[GGA-PBEsol] LaSc2Al3 (space group P4/mmm): bulk modulus = 70 GPa